Compound  Space group  Case  Functional  Remark  Result
CuAl2-type FeGe₂  -  Co_{Fe} center, 1 in 8  hybrid DFT (HSE06)  doubtful  substitution energy E_sub -0.35 eV
orthorhombic BPdPt₂  Cmcm  (100)-oriented surface, 8.4 Å film  DFT (r2SCAN)  -  average DOS within approximately ±0.2 eV of the Fermi level 0.528 states/eV per atom
trigonal Al₈Ca₃Y  P3m1  neutral Al_{Ca} center (next to 12 Al, 1 Ca and 3 Y), 36-atom cell  HISS  -  average DOS within approximately ±0.4 eV of the Fermi level 0.428 states/eV per atom
tetragonal FeLaRuSi₂  I4̄m2  Zr_{La} center, 1 in 5  WC  doubtful: it includes the strain energy of another functional's geometry  substitution energy E_sub 0.62 eV
cubic PdScZn₄  F4̄3m  -  HSE12s  -  average DOS within approximately ±0.4 eV of the Fermi level 0.507 states/eV per atom
Sr3Ta2TiO9  P-3m1  -  vdW-DF-cx  -  average DOS within approximately ±0.4 eV of the Fermi level 0.225 states/eV per atom
tetragonal Fe₃Pt₂  I4/mmm  (001)-oriented surface, 9.2 Å film  DFT-PBEsol  -  average DOS within approximately ±0.2 eV of the Fermi level 0.962 states/eV per atom; near-E_F spin polarization -60.48 %; largest atomic spin magnetic moment 2.966 μ_B
cubic Mg₆O₈Sn  Fm3̄m  Cu_{Mg} center, 1 in 24  mBEEF  -  total magnetization of the cell 1 μ_B; largest atomic spin magnetic moment 0.698 μ_B
hexagonal GeSi₂Ta₃V₃  P6̄  -  DFT (r2SCAN)  -  bulk modulus B 202 GPa
rhombohedral BiO₆Ru₃  R3  -  DFT-PBEsol  -  average DOS within approximately ±0.4 eV of the Fermi level 0.644 states/eV per atom
tetragonal Ga₉Sc₂Ti  P4/mmm  Si_{Ga} center (site 4 of 4), 1 in 18  hybrid DFT (HSE06)  -  average DOS within approximately ±0.4 eV of the Fermi level 0.353 states/eV per atom
tetragonal C₄Ta₄Ti  I4/m  -  LAK  -  calculated band gap 0.00 eV